DFT results

TiMnAlGa in I4/mmm was studied in MACE-MPA-0 (machine-learned potential), where its enthalpy of formation equals -0.34 eV atom⁻¹.
Within GGA-PBEsol, In2AlSb3 in I-4m2 is found to have an enthalpy of formation of -0.08 eV atom⁻¹.
HfWMo2Se8 in C2 was studied in SCAN (remark: doubtful: it includes the strain energy of another functional's geometry), where its enthalpy of formation equals -0.70 eV atom⁻¹.
W3Cu in Pm-3n was studied in r2SCAN meta-GGA, where its enthalpy of formation equals 0.31 eV atom⁻¹.